Calculated properties

formula  system  functional  remark  result
β-phase Si₃N₄(0001) with NH₂ at 6.0 and NH at 6.0 per nm², following replacement of 4.0 NH₂ per nm² with F  one impact of a neutral 50 eV Ar atom, incident along the normal, aimed at a point 0.1 Å from the highest Si atom, on a line that passes 0.54 Å from H 0.8 Å above the top and 0.95 Å from N at the top, slab at 0 K  r2SCAN  not checked against measurements; a longer run might end differently; one trajectory, not a mean  E_final − E_initial (relaxed slab + outgoing species at rest vs. untouched slab + free projectile) 6.24 eV
zinc blende indium(III) phosphide  Na interstitial, charge +1, defect conc. 1E20 cm-3, w/o free-carrier scattering  HSE06 (partly with r2SCAN force constants) + T-matrix and Boltzmann transport  the same calculation in r2SCAN missed its lab check on dopants that give free carriers; the defect's scattering is probably a little low  mean defect scattering rate of 0.5 THz phonons 0.016 ns⁻¹; mean defect scattering rate of 1 THz phonons 0.49 ns⁻¹; mean defect scattering rate of 1.5 THz phonons 5.6 ns⁻¹; mean defect scattering rate of 2 THz phonons 40 ns⁻¹; mean defect scattering rate of 3 THz phonons 100 ns⁻¹
AlAs (F-43m) with C on 6.25% of the Al sites (1.4×10²¹ cm⁻³)  periodic array of neutral dopants, at the undoped r2SCAN lattice, no spin-orbit coupling  TASK on r2SCAN geometries  not checked against measurements  calculated center of gravity of the majority-spin in-gap impurity band relative to the valence-band maximum 1.42 eV; calculated lower edge of the majority-spin in-gap impurity band relative to the VBM 1.15 eV; calculated in-gap IB maximum, E_max − E_v (majority spin) 1.52 eV; electron filling of the in-gap majority-spin dopant band 96 %; weight of the majority-spin in-gap impurity states on the C site 25 %; weight on the first coordination shell of C of the majority-spin impurity band (IB) within the bandgap 45 %
initially bare cubic TaN(100), then modified (added F: 5.2 per nm²)  recoil ejection of F from the surface, outward normal impulse on an outermost fluorine atom bound to 1 surface tantalum atom, recoil energy 6.21 eV, one trajectory in a 0.77 nm² simulation cell at 0 K  r2SCAN molecular dynamics  the fragment may still share charge with the slab where its flight was stopped  ΔPE at 7.09 fs 1.45 eV; ΔPE at 15.59 fs 3.10 eV; ΔPE at 24.29 fs 4.04 eV; ΔPE at 36.88 fs 4.61 eV; ΔPE at 51.23 fs 4.87 eV